1. In2SnGeGa2Te6 [Amm2]: r2SCAN+SOC formation energy -0.2 eV/atom
2. Pb<sub>3</sub>SnS<sub>4</sub> (lead tin sulfide) [C2/m, no. 12]: PBEsol formation energy -0.5 eV/atom
3. beta-Sr2SiO4 [P21/c]: PBEsol+D3 (remark: doubtful: it includes the strain energy of another functional's geometry) formation energy -3.3 eV/atom; vs measured: formation enthalpy -2329 kJ/mol (monoclinic)
4. Sr<sub>5</sub>MgIn<sub>4</sub> intermetallic [P4/mmm, no. 123]: r2SCAN formation energy -0.4 eV/atom
5. TiSn<sub>4</sub>Se<sub>10</sub> (titanium tin selenide) [P-3m1, no. 164]: optPBE-vdW formation energy -0.5 eV/atom
6. V<sub>3</sub>Ru<sub>5</sub> intermetallic [Pbam, no. 55]: LDA (remark: doubtful: it includes the strain energy of another functional's geometry) formation energy -0.2 eV/atom
7. ThNAt [P4/nmm]: r2SCAN+D3(BJ) formation energy -2.1 eV/atom
8. Ta3V2Si [Cmmm]: r2SCAN formation energy -0.2 eV/atom